Computed values

Calculations on ZrGeSi₂O₈ in P3m1, no. 156 with rigid-ion Morse (force field) (remark: without LO-TO splitting) yield a top optical phonon of 1210 cm⁻¹. Calculations on half-Heusler SnNiZr in F-43m, no. 216 (+2% biaxial strain in the (001) plane) with PET-MAD-S 1.6 (machine-learned potential) (remark: without LO-TO splitting) yield a top optical phonon of 213 cm⁻¹. Calculations on WRu2Co in P4/mmm with MACE-MPA-0 (machine-learned potential) (remark: without LO-TO splitting) yield a top optical phonon of 193 cm⁻¹. Calculations on ordered In₀.₂₅Ga₀.₇₅Se₀.₅S₀.₅ in P3m1, no. 156 with PBE+D3(BJ) (remark: without LO-TO splitting) yield a top optical phonon of 320 cm⁻¹.